Computed values

When NbNi₂Al₈ (Immm) (+3% equibiaxial strain in (100)) is calculated with r2SCAN, the longest center-to-vertex distance in the Ni coordination polyhedron is 2.790 Å and the ε_zz (z normal to the (100) plane) is -2.417 %.
When Zr₃NiO (Cmcm) is calculated with r2SCAN, the longest center-to-vertex distance in the Ni coordination polyhedron is 2.661 Å.
We ran PBEsol on CoNi7B4 (Amm2) (+2% uniaxial strain along [001]) and found that its longest center-to-vertex distance in the Ni coordination polyhedron is 2.687 Å and its avg. transverse strain ε_T is -0.588 %.
When δ-NbNi₃ (-2% strain applied along the [100] axis) is calculated with r2SCAN, the longest center-to-vertex distance in the Ni coordination polyhedron is 2.719 Å and the avg. transverse strain ε_T is 0.598 %.
We ran r2SCAN on Ru₅NiSi₆ (C2/m) (+2% strain applied along the [010] axis) and found that its longest center-to-vertex distance in the Ni coordination polyhedron is 2.509 Å and its avg. transverse strain ε_T is -0.693 %.
When HfTiPt₃Ni₃ (Fmmm) (P = 6 GPa) is calculated with r2SCAN, the longest center-to-vertex distance in the Ni coordination polyhedron is 2.740 Å and the relative volume change is -2.437 %.
We ran r2SCAN on Ni3Ag2In (C2) (at 10 GPa) and found that its longest center-to-vertex distance in the Ni coordination polyhedron is 2.946 Å and its relative volume change is -5.838 %.
When La2LuNiAl3Ge2 (Amm2) (+2% uniaxial strain along [010]) is calculated with r2SCAN, the longest center-to-vertex distance in the Ni coordination polyhedron is 3.019 Å and the avg. transverse strain ε_T is -0.614 %.
We ran PBEsol on IrCo₃Ni (Imm2) (+1% equibiaxial strain in (010)) and found that its longest center-to-vertex distance in the Ni coordination polyhedron is 2.579 Å and its ε_zz (z normal to the (010) plane) is -1.087 %.
We ran r2SCAN on SrIrNi (Imma) and found that its longest center-to-vertex distance in the Ni coordination polyhedron is 2.686 Å.
We ran PBEsol on Ni3Fe (Pmmn) and found that its longest center-to-vertex distance in the Ni coordination polyhedron is 2.487 Å.
We ran r2SCAN on Ni₅Al₆ (Immm) (-1% equibiaxial strain in (001)) and found that its longest center-to-vertex distance in the Ni coordination polyhedron is 2.852 Å and its ε_zz (z normal to the (001) plane) is 0.605 %.